rhombohedral As2STe2 (R-3m), atomically thin sheet, 2-layer slab by HSE06+D3 → calculated band gap 1.2 eV
orthorhombic intermetallic Mn6FeCo5(001) surface (Immm), 11.9 Å thick film by DFT-r2SCAN → calculated band gap 0.0 eV
intermetallic PdSn, film, in (110) orientation,, ~10 Å thick by DFT-HSE06 → calculated band gap 0.0 eV
Ba2CaFeO6 (Fm-3m) by DFT-HSE06 → calculated band gap 0.0 eV